{"formula": "hafnium zirconium chromium nitride Hf₂ZrCr₂N₅", "sg": "R3̄m", "case": "neutral N vacancy (V_N) (next to 6 Cr), pure-element reservoirs, 40-atom supercell", "xc": "PET-OMat-S (machine-learned potential)", "formation energy [eV]": 1.40}
{"formula": "Ba₅Zn₄Ga intermetallic", "sg": "P4/mmm", "xc": "vdW-DF3-opt2", "remark": "doubtful: it includes the strain energy of another functional's geometry", "formation energy [eV per atom]": -0.25}
{"formula": "Ti₄RuCoCu₂ intermetallic", "sg": "P4mm", "case": "(110) surface plane, slab thickness = 10.8 Å", "xc": "GGA-PBEsol", "computed energy band gap [eV]": 0.00}
{"formula": "rock-salt HfN", "sg": "Fm-3m", "case": "Ni substituting for Hf, 1 in 16", "xc": "PBEsol+DMFT", "largest long-lived d-shell local moment in the paramagnetic state [μ_B]": 0.000, "largest instantaneous d-shell moment m_inst [μ_B]": 0.643}
{"formula": "ilmenite-type zinc tin trioxide", "sg": "R3̄", "case": "Cd-for-Sn substitution (Cd_Sn), x_Cd = 12.5%", "xc": "HSE", "a [Å]": 5.304, "unit-cell edge length c [Å]": 14.14, "avg. dopant–NN distance (6 neighbors) [Å]": 2.177, "relative change in volume per atom [%]": 0.552}
{"formula": "cesium copper antimonide Cs₅CuSb₂", "sg": "R3̄m", "xc": "optB88-vdW", "V/N [A^3/atom]": 42.7}
{"formula": "Sn₃PdInNi₆Sb", "sg": "Pmm2", "xc": "r2SCAN+rVV10", "computed energy band gap [eV]": 0.00}
{"formula": "TaIr intermetallic", "sg": "Pmma", "case": "Pb-for-Ir substitution (Pb_Ir) (site 2 of 2), substituted fraction x = 1/12", "xc": "GGA-PBEsol", "N(E) within ~0.4 eV of EF [states/eV per atom]": 0.725}